Simulation summary

tetragonal germanium dioxide, Ag dopant on a Ge site (AgGe), charge -1, spin 1, about D2h symmetry, nucleus: Ge with 6 O at 1.82 to 1.93 Å, 2.91 Å from the atom with the most spin, mean of 2 alike
functional: hybrid DFT (HSE06)
quadrupole coupling eQVzz/h of ⁷³Ge: -29.9 MHz
field-gradient asymmetry η: 0.17
net spin on the atom (in its Voronoi cell): -0.002 electrons
net s spin on the atom (in its PAW sphere): -0.003 electrons
net p spin on the atom (in its PAW sphere): -0.001 electrons